DFT results

When AlEt3 adsorbed on bare Cu(111) (coverage 1.14 per nm², intact) is calculated with rev-vdW-DF2, the shortest bond from adsorbate Al to surface Cu is 2.56 Å.
We ran rev-vdW-DF2 on AlH3(N(CH3)3) adsorbed on Al-terminated θ-CuAl2(001) precovered with 21.9 Cu per nm² (surface cell area 1.46 nm²) (remark: the surface itself rearranges; the layer rearranges into a lower form than its reference; an adsorbed state may be short-lived; it may split as it lands; the layer has a lower arrangement that the search missed; the layer is metastable) and found that its shortest bond from adsorbate Al to surface Cu is 2.46 Å, its shortest bond from adsorbate H to surface Cu is 1.62 Å, its Al-N bond length within the adsorbate is 2.08 Å, its C-N bond length within the adsorbate is 1.49 Å and its longest Al-H bond length within the adsorbate is 1.93 Å.